First-principles data

Si(111), with one H on each top Si atom, then modified (H replaced by I: 2.6 per nm²), recoil ejection of SiI from the surface, kick along the outward normal to the group SiI as a whole, which has 3 Si-Si bonds to the surface and whose Si lies 2.48 Å below the highest atom, 1.15 nm² cell at 0 K; r²SCAN; mean length of the Si-Si bonds anchoring it to the surface, before the kick 2.34 Å; intragroup Si-I bond length before the kick 2.48 Å; net Bader charge on the group before the kick -0.32 e